First-principles data

compound, symmetry, case, theory, remark, result
zinc oxide (ZnO), -, Ta_{Zn} defect, r2SCAN with HSE06 band edges, a further charge may be stable, max. stable charge state q 3 e; lower end of the stable charge-state range 2 e
substitutional Al on the Hf site with a paired O vacancy at the 180° domain boundary on the (010) plane in polar Pca2₁ HfO2, -, "wall: locally Pbca with tetragonal pattern reversed and polar layers in register, charge: +1, defect positions: (0, 0, 0) and (0.25, -0.25, 0.25) in nonpolar parent cell, site: O (CN 3), wall area per complex: 53 Å²", HSE06 on r2SCAN+rVV10 geometries, "not checked against measurements; uncorrected for its images' field, which can attract the wall", "defect binding energy at the domain wall, where positive values favour binding -0.004 eV; abs(ΔE) between the two domains 0.345 eV"
product complex for the gas-phase ligand-exchange reaction TaBr5 + Al(CH3)3 → Ta(CH3)Br4 + Al(CH3)2Br, -, total electron spin 0, r2SCAN-D4//ωB97X-D3(BJ), not checked against measurements, "enthalpy minus the summed enthalpies of the isolated reactants, all at 298 K -102.8 kJ mol⁻¹"
"methylated amorphous SiO2 (a model of SiOCH), with 2.8 Si-CH3 and 1.4 OH per nm²", -, "reaction O-H* + BCl3 → O-BCl2* + HCl, 1.45 nm² cell", HSE06-D3(BJ)//r2SCAN+rVV10, not checked against measurements; one patch of a glass that a learned potential made; the slab may have a lower form, ΔE_rxn (separated reactants → adsorbed products) -0.87 eV; reaction energy from the separated reactants to the separated products -0.71 eV; product desorption energy 0.15 eV
uncovered (-111) face of HfO2 in the monoclinic phase, -, "one impact of a neutral 15 eV Ar atom, incident along the normal, aimed at a point 0.1 Å from the highest atom, which is O, on a line that passes 0.10 Å from O at the top and 1.82 Å from Hf 0.9 Å below the top, slab at 0 K, depths below the host's highest atom, negative above it", r2SCAN molecular dynamics, "one trajectory, not a mean", net potential-energy increase ΔEp after 1.3 fs -0.01 eV; net potential-energy increase ΔEp after 8.9 fs 0.14 eV; net potential-energy increase ΔEp after 16.7 fs 1.64 eV; net potential-energy increase ΔEp after 25.8 fs 6.60 eV; net potential-energy increase ΔEp after 28.1 fs 7.51 eV; net potential-energy increase ΔEp after 66.8 fs 7.25 eV
short-circuited SrNbO3(001)/wurtzite AlN(0001)/SrNbO3(001) capacitor with NbO2-terminated electrodes, -, "monodomain film of 8 cation layers, SrNbO3 in the cubic perovskite structure strained to match it, abrupt interfaces", spin-polarized r2SCAN+rVV10 on geometries relaxed without spin, the same calculation in r2SCAN+rVV10 missed its lab check; the electrode is strained by up to 5.7%; an electrode reconstructed; includes any change in the interface's bonding, n-type SBH difference between polarization states (away from minus toward the electrode) 0.37 eV
"V_O defect in amorphous Ga-Zn oxide, Ga/Zn = 1/1", -, S6 (162-atom structural model), HISS, a learned potential made the glass; not checked against measurements, "E_CBM − ε(+2/0), each charge state in its own ground-state site 0.68 eV"
single Cr atom on suspended single-layer 1T-PtSe2 with one V_Se in the top face, -, -, r2SCAN+rVV10, this method missed its lab check, "ETS (through-sheet penetration, free atom = 0) -1.49 eV; saddle-point energy for Cr permeation through the sheet, relative to bulk Cr 2.25 eV; ΔETS for passing through the sheet (ref. adatom on pristine sheet) 0.19 eV"
zinc-blende SiGe, -, "Sn_{Ge}–H_{i}, an ordered alloy, charge -1, C3v symmetry, local vibrational mode: the 4th highest of 4, mostly of atoms other than the defect's H, in a phonon gap", r2SCAN meta-GGA, "its lab check passed, but had no case like this; the cell may be too small", change in harmonic wavenumber when one silicon-28 atom 1.61 Å from the defect's hydrogen is replaced by silicon-30 -7.0 cm⁻¹
bare Si(100) p(2x2) slab with tilted dimers, -, "one impact of a neutral 25 eV Ar atom, normal incidence, aimed 0.1 Å from the topmost Si atom, impact parameters 0.10 Å to top-layer Si and 1.82 Å to Si lying 1.4 Å below the top, slab temperature 0 K, depth measured from the topmost host atom (negative above it)", r2SCAN molecular dynamics, "one trajectory, not a mean", distance from the projectile to the nearest atom at 1.2 fs 3.78 angstrom; distance from the projectile to the nearest atom at 7.1 fs 3.13 angstrom; distance from the projectile to the nearest atom at 13.1 fs 2.49 angstrom; distance from the projectile to the nearest atom at 19.2 fs 1.89 angstrom; distance from the projectile to the nearest atom at 26.4 fs 1.53 angstrom; distance from the projectile to the nearest atom at 28 fs 1.57 angstrom
Si3N4 on the polar faces of GaN, -, N atom (bonded to 2 Si at 1.74 to 1.78 Å and 1 Ga at 1.83 Å; 3.0 Å from the defect's centre; 1.1 Å into the amorphous Si3N4 from the interface at the Ga face (0001) of GaN) at an N vacancy (charge +3; 1.4 Å into the GaN from the interface at the Ga face (0001) of GaN) in a stack, PBEsol ΔSCF on HSE06 geometries, atoms' shifts narrowly missed their lab check; one small model of the interface, "N 1s CLS vs. the same atom with the defect absent 1.32 eV; N 1s core-level shift in the initial-state approximation, with respect to the same atom in the absence of the defect 1.63 eV; contribution of final-state screening to the nitrogen 1s XPS shift compared with the same atom without the defect -0.31 eV"
bulk ZnCl2 crystal, Pna21, etch reaction ZnCl2(s) + pyridine(g) → ZnCl2(py)(g) (py = pyridine), r2SCAN+rVV10, -, energy change of the overall reaction per etched atom 0.41 eV
bare rutile TiO2(110), -, "reaction SiMe3(NMe2) → SiMe3* + NMe2* (dissociative adsorption), 1.15 nm² cell", r2SCAN+rVV10, sensitive to the slab's thickness, length of the newly formed Si-O bond in the product 1.69 angstrom; length of the newly formed N-Ti bond in the product 1.89 angstrom
Si27C18O45H54 model of porous organosilicate glass (SiCOH) with two methyls for every three silicon atoms, -, "reaction Si-O + HF → Si-F + H-O of one molecule with one Si-O bond, a single 1.64 Å bond, picked for its low TS energy, between the attacked Si (bound to 3 O, 1 C) and the leaving O (bound to 2 Si, bond angle 128°)", rev-vdW-DF2 on r2SCAN+rVV10 geometries, the same calculation in r2SCAN+rVV10 missed its lab check on reaction energies; the glass is a bond-switching model, "reaction energy ΔE referenced to the isolated molecule and the bare glass, negative if favorable -0.59 eV"
amorphous SiO2 on amorphous InGaZnO4 (model 2), -, O atom (bonded to 1 W at 1.74 Å and 1 Ga at 2.01 Å with an angle of 140°; bonded to the added W; 6.1 Å into the amorphous InGaZnO4 from the interface) at W on Ga's site with added H (charge +4; 5.9 Å into the amorphous InGaZnO4 from the interface) in a stack, PBEsol ΔSCF on HSE06 geometries, atoms' shifts narrowly missed their lab check; one small model of the interface; includes a wider rearrangement of the stack, "O 1s CLS vs. the same atom with the defect absent 1.01 eV; O 1s core-level shift in the initial-state approximation, with respect to the same atom in the absence of the defect 1.23 eV; contribution of final-state screening to the oxygen 1s XPS shift compared with the same atom without the defect -0.22 eV"
isolated system of one neutral carbon atom and one neutral aluminum atom, -, "positive sign corresponds to δ+ on Al, lowest electronic state obtained", scalar-relativistic r2SCAN, -, net electric dipole at a pair distance of 0.7 Å 2.21 D; net electric dipole at a pair distance of 0.8 Å 2.33 D; net electric dipole at a pair distance of 0.9 Å 2.42 D; net electric dipole at a pair distance of 1 Å 2.51 D; net electric dipole at a pair distance of 1.1 Å 2.70 D; net electric dipole at a pair distance of 1.2 Å 2.99 D
a-HfO2 and a-SiO2 between two TiN(001) electrodes (+1.7 O/nm²), -, O atom (bonded to 4 Hf at 2.09 to 2.58 Å; 2.4 Å from the defect's centre; 4.0 Å into the amorphous HfO2 from the electrode's outer plane) at an O vacancy (4.5 Å into the amorphous HfO2 from the electrode's outer plane) in a stack, r2SCAN ΔSCF, atoms' shifts narrowly missed their lab check; one small model of the interface; a lower structure may be missing; the shift's zero is unsure by a few tenths of an eV, O 1s core-level shift (CLS) referenced to the average binding energy 3 to 5.5 Å from the metal in amorphous HfO2 with the defect absent -0.08 eV
"CH2CCH2 adsorption on Ni-terminated δ-Ni2Si(100), axes ordered b < a < c", -, -, detailed balance with unit sticking on RPBE//rev-vdW-DF2, the same calculation in rev-vdW-DF2 missed its lab check on binding energies, log10(kd/s⁻¹) for desorption at 200 °C 8.6; log10(kd/s⁻¹) for desorption at 300 °C 10.1; log10(kd/s⁻¹) for desorption at 400 °C 11.1
interstitial H in amorphous InGaZnO4 (cooled at 270 K/ps), -, "charge +1, as a hydroxyl whose O is bonded to Ga at 1.92 Å, Zn at 2.17 Å, In at 2.19 Å, with the next O 1.73 Å from H", r2SCAN meta-GGA, a learned potential made the glass; this method's wavenumbers just missed their lab check, harmonic O–H stretch wavenumber 3234 cm⁻¹; O–H distance 0.989 angstrom; net atomic charge of H from Bader analysis 0.61 e
reaction MoCp2* → Mo(Cp)* + (Cp)* on Mo(321), -, -, optB88-vdW//rev-vdW-DF2, "the same calculation in rev-vdW-DF2 missed its lab check; the barrier may be too low, as DFT didn't follow the whole path", "intrinsic activation energy of the surface step, from the adsorbed reactant 0.29 eV"
Cu vacancy on Al/Cu-terminated D513 Cu2Al3(11-20), -, bulk-terminated surface, RPBE, the same calculation in r2SCAN missed its lab check on pure metals' adatoms; this ideal face wouldn't be stable in equilibrium, "energy barrier to migration parallel to [001] 0.94 eV; effective diffusion barrier along [001], formation energy plus migration barrier, stoichiometric crystal at 300 °C 1.38 eV; hopping barrier across [001] 0.97 eV; Q⊥ (E_f + Em) for diffusion perpendicular to [001], stoichiometric crystal at 300 °C 1.40 eV"
non-crystalline In2O3, -, "O atom (bonded to 4 In; 3.10 Å from the defect) at interstitial H (charge -1; as a hydroxyl; nearest metals In at 2.6 Å, In at 2.7 Å, In at 2.7 Å, In at 2.8 Å and In at 2.9 Å)", HSE06 on r2SCAN geometries, "such values missed their lab check; a learned potential made the glass; it may ionize in a larger cell; metals trap two of the electrons, and in HSE06 such forms are almost never as stable as charge +1", ¹⁷O NMR quadrupolar coupling parameter C_Q 3.60 MHz
Li2In, No. 63, "structure optimized with r2SCAN, axes chosen so that b > a > c", r2SCAN with spin–orbit coupling + Boltzmann transport with a constant relaxation time, the same calculation in r2SCAN missed its lab check on Hall coefficients for a constant mean free path, "weak-field ordinary Hall coefficient at 295 K with the magnetic field along the a axis 0.849 ×10⁻¹⁰ m³/C; ordinary RH (B ∥ b, B → 0, 295 K) 0.324 ×10⁻¹⁰ m³/C; ordinary weak-field Hall coefficient at 295 K with the field along the c axis (negative for electron-like carriers) 1.78 ×10⁻¹⁰ m³/C; direction-averaged ordinary low-field Hall coefficient RH at 295 K (negative for electrons) 0.985 ×10⁻¹⁰ m³/C"
gas-phase reaction Hf(MeCp)(OH)3 → Hf(MeCp)(OH)2 + OH, -, -, ωB97M(2)//PBE0-D3(BJ), not checked against measurements, bond dissociation enthalpy (BDE) at 298 K 518.0 kJ mol⁻¹